Calculations on TaKN2 (Fd-3m) with GGA-PBEsol yield a Hill-averaged shear modulus G_H of 25.19 GPa, a VRH-averaged elastic modulus E of 70.00 GPa, an elastic modulus C11 of 123.8 GPa, an elastic modulus C12 of 96.26 GPa and an elastic modulus C44 of 37.73 GPa.
Calculations on IrRhBaSi2 (I-4m2) with PET-OMat-S (machine-learned potential) yield a Hill-averaged shear modulus G_H of 47.73 GPa, a VRH-averaged elastic modulus E of 116.1 GPa, an elastic modulus C11 of 179.6 GPa, an elastic modulus C12 of 68.53 GPa, an elastic modulus C13 of 40.12 GPa and an elastic modulus C33 of 61.06 GPa.
Calculations on KUF6 (R-3) with N12 yield a Hill-averaged shear modulus G_H of 5.47 GPa, a VRH-averaged elastic modulus E of 13.98 GPa, an elastic modulus C11 of 26.09 GPa, an elastic modulus C12 of 12.45 GPa, an elastic modulus C13 of 2.84 GPa and an elastic modulus C33 of 14.08 GPa.
With PET-OMat-S (machine-learned potential), we obtain for Cd2Pd2Ba3 (Immm) a Hill-averaged shear modulus G_H of 11.39 GPa, a VRH-averaged elastic modulus E of 29.96 GPa, a VRH Poisson's ratio of 0.315, a longitudinal wave velocity of the polycrystalline aggregate of 2.655 km s⁻¹, an aggregate shear-wave velocity V_S of 1.379 km s⁻¹ and a θ_D from elastic constants of 142.3 K.
With SevenNet-l3i5+D3(BJ) (machine-learned potential), we obtain for GaIn2Se2S (P3m1) a Hill-averaged shear modulus G_H of 12.20 GPa, a VRH-averaged elastic modulus E of 32.43 GPa, an elastic modulus C11 of 68.91 GPa, an elastic modulus C12 of 34.37 GPa, an elastic modulus C13 of 13.14 GPa and an elastic modulus C33 of 42.48 GPa.
With PBEsol+U, we obtain for NiCaF6 (R-3) a Hill-averaged shear modulus G_H of 21.02 GPa, a VRH-averaged elastic modulus E of 55.85 GPa, an elastic modulus C11 of 85.70 GPa, an elastic modulus C12 of 34.66 GPa and an elastic modulus C13 of 41.42 GPa.
Calculations on ZrCo7 (Fm-3m) with PET-OMat-S (machine-learned potential) yield a Hill-averaged shear modulus G_H of 62.52 GPa, a VRH-averaged elastic modulus E of 166.1 GPa, an elastic modulus C11 of 201.5 GPa, an elastic modulus C12 of 140.5 GPa, an elastic modulus C44 of 100.7 GPa and a VRH Poisson's ratio of 0.328.
Calculations on YCaPTe (R3m) with SG4 yield a Hill-averaged shear modulus G_H of 39.51 GPa, a VRH-averaged elastic modulus E of 97.20 GPa, an elastic modulus C11 of 113.3 GPa, an elastic modulus C12 of 29.93 GPa and an elastic modulus C13 of 38.78 GPa.
With SevenNet-l3i5 (machine-learned potential), we obtain for Zr4C2PO (R-3m) a Hill-averaged shear modulus G_H of 71.78 GPa, a VRH-averaged elastic modulus E of 191.8 GPa, an elastic modulus C11 of 312.9 GPa, an elastic modulus C12 of 158.9 GPa, an elastic modulus C13 of 144.1 GPa and an elastic modulus C33 of 248.9 GPa.
Calculations on HfIr5In4 (P4/mmm) with PET-OMat-S (machine-learned potential) yield a Hill-averaged shear modulus G_H of 63.76 GPa, a VRH-averaged elastic modulus E of 170.7 GPa, an elastic modulus C11 of 275.2 GPa, an elastic modulus C12 of 92.42 GPa, an elastic modulus C13 of 155.3 GPa and an elastic modulus C33 of 228.6 GPa.
Calculations on Fe4NbV (F-43m) with SevenNet-0 (machine-learned potential) yield a Hill-averaged shear modulus G_H of 59.24 GPa, a VRH-averaged elastic modulus E of 156.9 GPa, an elastic modulus C11 of 225.8 GPa, an elastic modulus C12 of 110.0 GPa, an elastic modulus C44 of 60.15 GPa and a VRH Poisson's ratio of 0.324.
Calculations on ScNi4Co (F-43m) with SevenNet-l3i5 (machine-learned potential) yield a Hill-averaged shear modulus G_H of 78.06 GPa, a VRH-averaged elastic modulus E of 204.0 GPa, an elastic modulus C11 of 261.6 GPa, an elastic modulus C12 of 133.4 GPa, an elastic modulus C44 of 89.04 GPa and a VRH Poisson's ratio of 0.307.
With MACE-MPA-0 (machine-learned potential), we obtain for BiAg8Ca2Sb (P-4m2) a Hill-averaged shear modulus G_H of 18.82 GPa, a VRH-averaged elastic modulus E of 50.76 GPa, an elastic modulus C11 of 83.24 GPa, an elastic modulus C12 of 38.48 GPa, an elastic modulus C13 of 45.76 GPa and an elastic modulus C33 of 75.73 GPa.
Calculations on SnSr2F8 (C2/m) with PET-MAD-S 1.6+D3(BJ) (machine-learned potential) yield a Hill-averaged shear modulus G_H of 23.33 GPa, a VRH-averaged elastic modulus E of 62.12 GPa, a VRH Poisson's ratio of 0.331, a longitudinal wave velocity of the polycrystalline aggregate of 4.636 km s⁻¹, an aggregate shear-wave velocity V_S of 2.330 km s⁻¹ and a θ_D from elastic constants of 310.9 K.
Calculations on ScAgTe2 (P3m1) with MACE-MPA-0 (machine-learned potential) yield a Hill-averaged shear modulus G_H of 12.73 GPa, a VRH-averaged elastic modulus E of 34.73 GPa, an elastic modulus C11 of 60.96 GPa, an elastic modulus C12 of 29.30 GPa, an elastic modulus C13 of 34.52 GPa and an elastic modulus C33 of 64.89 GPa.
Calculations on Mg3BeN2O (P4/mmm) with r²SCAN yield a Hill-averaged shear modulus G_H of 78.14 GPa, a VRH-averaged elastic modulus E of 196.9 GPa, an elastic modulus C11 of 302.4 GPa, an elastic modulus C12 of 21.78 GPa and an elastic modulus C13 of 62.10 GPa.
With PET-OMat-S (machine-learned potential), we obtain for Ir3Pt4W (I4/mmm) a Hill-averaged shear modulus G_H of 116.0 GPa, a VRH-averaged elastic modulus E of 306.2 GPa, an elastic modulus C11 of 430.9 GPa, an elastic modulus C12 of 209.2 GPa, an elastic modulus C13 of 232.5 GPa and an elastic modulus C33 of 350.9 GPa.
Calculations on SnPdCu4 (C2) with MACE-MPA-0 (machine-learned potential) yield a Hill-averaged shear modulus G_H of 33.53 GPa, a VRH-averaged elastic modulus E of 92.19 GPa, a VRH Poisson's ratio of 0.375, a longitudinal wave velocity of the polycrystalline aggregate of 4.225 km s⁻¹, an aggregate shear-wave velocity V_S of 1.890 km s⁻¹ and a θ_D from elastic constants of 262.6 K.
Calculations on MgHg4Zn3Se8 (P3m1) with PET-MAD-S 1.6 (machine-learned potential) yield a Hill-averaged shear modulus G_H of 17.73 GPa, a VRH-averaged elastic modulus E of 47.64 GPa, an elastic modulus C11 of 72.38 GPa, an elastic modulus C12 of 40.25 GPa, an elastic modulus C13 of 34.48 GPa and an elastic modulus C33 of 94.21 GPa.
Calculations on Pd7Co (I4/mmm) with MACE-MPA-0 (machine-learned potential) (remark: not the ground state) yield a Hill-averaged shear modulus G_H of 59.05 GPa, a VRH-averaged elastic modulus E of 156.9 GPa, a Γ-point frequency of the computational cell's topmost phonon branch of 224.2 cm-1, a VRH Poisson's ratio of 0.328, a longitudinal wave velocity of the polycrystalline aggregate of 4.564 km s⁻¹ and an aggregate shear-wave velocity V_S of 2.308 km s⁻¹.
With MACE-MPA-0 (machine-learned potential), we obtain for Sc2AsSb (P4/mmm) a Hill-averaged shear modulus G_H of 45.56 GPa, a VRH-averaged elastic modulus E of 112.8 GPa, an energy difference ΔE with respect to the P63/mmc phase of 63.79 meV per atom, a VRH Poisson's ratio of 0.238, a longitudinal wave velocity of the polycrystalline aggregate of 5.088 km s⁻¹ and an aggregate shear-wave velocity V_S of 2.984 km s⁻¹.
Calculations on CoRh5 (P4/mmm) with MACE-MPA-0 (machine-learned potential) yield a Hill-averaged shear modulus G_H of 137.8 GPa, a VRH-averaged elastic modulus E of 352.5 GPa, an elastic modulus C11 of 480.5 GPa, an elastic modulus C12 of 122.7 GPa, an elastic modulus C13 of 199.7 GPa and an elastic modulus C33 of 387.9 GPa.
Calculations on Co7Mo (P-6m2) with GGA-PBEsol yield a Hill-averaged shear modulus G_H of 129.2 GPa, a VRH-averaged elastic modulus E of 332.5 GPa, an elastic modulus C11 of 436.4 GPa, an elastic modulus C12 of 185.4 GPa, an elastic modulus C13 of 149.4 GPa and an elastic modulus C33 of 499.1 GPa.
Calculations on Pb3FeMn2 (Cmmm) with PET-OMat-S (machine-learned potential) yield a Hill-averaged shear modulus G_H of 29.69 GPa, a VRH-averaged elastic modulus E of 66.70 GPa, a VRH Poisson's ratio of 0.123, a longitudinal wave velocity of the polycrystalline aggregate of 2.542 km s⁻¹, an aggregate shear-wave velocity V_S of 1.666 km s⁻¹ and a θ_D from elastic constants of 199.0 K.